DFT results

With MVS, we obtain for ruthenium replacing titanium (site 1 of 2) in BaTiO₃ [C222₁] (1 of 6 replaced) a net spin moment of the cell of 2.001 μB and a largest spin moment on one atom of 1.466 μB.
Calculations on neutral interstitial hydrogen in KTlCl₂ [R-3m] (28 atoms/cell) with AM05 yield a net spin moment of the cell of 1 μB.
Calculations on P substituting for S (next to 1 Ba and 5 Sr) in BaSr3S4 [Cmmm] (1 in 16) with r2SCAN+D4 yield a net spin moment of the cell of 1 μB and a largest spin moment on one atom of 0.667 μB.
Calculations on rhenium replacing tin in Sr₂SnO₄ [Cmce] (1 of 4 replaced) with optPBE-vdW yield a net spin moment of the cell of 3.002 μB and a largest spin moment on one atom of 2.255 μB.
Calculations on a neutral rubidium-site vacancy in Rb₂CaMgSb₂ [P-4m2] (24 atoms/cell) with DD-RSH-CAM (remark: doubtful) yield a net spin moment of the cell of 0.500 μB and a largest spin moment on one atom of 0.050 μB.
Calculations on nitrogen replacing oxygen (site 3 of 8) in Ti₃SeO₈ [P1] (1 of 24 replaced) with r2SCAN+D3(BJ) yield a net spin moment of the cell of 1 μB and a largest spin moment on one atom of 0.658 μB.
Calculations on a neutral germanium-on-cobalt antisite defect (14-fold site) in FeCo₅Ge₃ [P6₃/mcm] (36 atoms/cell) with PBEsol (remark: doubtful) yield a net spin moment of the cell of 13.95 μB.
With optB86b-vdW, we obtain for gallium replacing titanium in lithium niobate-type MgTiO₃ (1 of 8 replaced) a net spin moment of the cell of 0.999 μB and a largest spin moment on one atom of 0.163 μB.
Calculations on a neutral ruthenium-site vacancy in glaserite-type Rb₁.₅Na₀.₅RuO₄ (42 atoms/cell) with PBEsol yield a net spin moment of the cell of 16 μB and a largest spin moment on one atom of 1.502 μB.
With PBEsol, we obtain for germanium replacing antimony in RbSbF₃Br [P-1] (1 of 6 replaced) a net spin moment of the cell of 1 μB.
With rev-vdW-DF2, we obtain for bromine replacing sulfur (site 4 of 4) in ZrSn₃S₈ [P-3m1] (1 of 24 replaced) (remark: doubtful) a net spin moment of the cell of 0.208 μB and a largest spin moment on one atom of 0.019 μB.
Calculations on gold replacing cobalt (10-fold site) in NiCo₂Ge₂ [Pmma] (1 of 12 replaced) with PBEsol (remark: doubtful) yield a net spin moment of the cell of 0.925 μB.
Calculations on a neutral fluorine-site vacancy (site 1 of 3) in FrY₂F₇ [Cmmm] (30 atoms/cell) with PBEsol yield a net spin moment of the cell of 1 μB and a largest spin moment on one atom of 0.053 μB.
With N12, we obtain for tantalum replacing gallium in corundum-type Ga₂O₃ (1 of 16 replaced) (remark: doubtful: the moment doesn't fit the electron count, so bands are partly filled on this k-mesh) a net spin moment of the cell of 1.481 μB and a largest spin moment on one atom of 0.929 μB.
With r2SCAN+D3(BJ)-ATM, we obtain for yttrium replacing titanium in TiO₂-II [Pbcn] (1 of 8 replaced) a net spin moment of the cell of 1 μB and a largest spin moment on one atom of 0.236 μB.
Calculations on the neutral oxygen self-interstitial in ZnBi₂MnO₆ [R3] (30 atoms/cell) with PBEsol yield a net spin moment of the cell of 9 μB and a largest spin moment on one atom of 2.452 μB.
Calculations on a neutral zinc-site vacancy (site 6 of 7) in ordered Hg₀.₁₂₅Zn₀.₈₇₅S₀.₇₅Se₀.₂₅ [P3m1] (48 atoms/cell) with mBEEF (remark: doubtful: the moment doesn't fit the electron count, so bands are partly filled on this k-mesh) yield a net spin moment of the cell of 0.743 μB and a largest spin moment on one atom of 0.069 μB.
Calculations on a neutral Zr vacancy in Mg2ZrTiN4 [P2/m] (48-atom cell) with LDA (remark: doubtful: the moment doesn't fit the electron count, so bands are partly filled on this k-mesh) yield a net spin moment of the cell of 1.376 μB and a largest spin moment on one atom of 0.230 μB.
With B3LYP, we obtain for a neutral Se-on-Sn antisite in Pb2SnSeTe2 [P3m1] (24-atom cell) a net spin moment of the cell of 2 μB and a largest spin moment on one atom of 0.579 μB.
With PBEsol+SOC, we obtain for Rh substituting for Mg in MgO [Fm-3m] (1 in 27) a net spin moment of the cell of 0.996 μB, a largest spin moment on one atom of 0.730 μB and a largest orbital moment on one atom, in size of 0.009 μB.
With PBEsol, we obtain for nickel replacing manganese in Rb₂MnF₅ [P4/mmm] (1 of 4 replaced) (remark: doubtful: the moment doesn't fit the electron count, so bands are partly filled on this k-mesh) a net spin moment of the cell of 2.318 μB and a largest spin moment on one atom of 3.240 μB.
Calculations on Lu substituting for U in UPt2Si2 [Fmmm] (1 in 6) with PBEsol+D3(BJ)-ATM (remark: doubtful: the moment doesn't fit the electron count, so bands are partly filled on this k-mesh) yield a net spin moment of the cell of 2.703 μB and a largest spin moment on one atom of 1.970 μB.
With LDA, we obtain for a neutral Mo vacancy (next to 6 Se) in W2Mo2SSe7 [P3m1] (36-atom cell) (remark: doubtful: the moment doesn't fit the electron count, so bands are partly filled on this k-mesh) a net spin moment of the cell of 0.750 μB and a largest spin moment on one atom of 0.113 μB.
Calculations on a neutral zirconium-site vacancy in ZrSHCl [R3m] (28 atoms/cell) with DD-RSH-CAM (remark: doubtful) yield a net spin moment of the cell of 0.500 μB and a largest spin moment on one atom of 0.072 μB.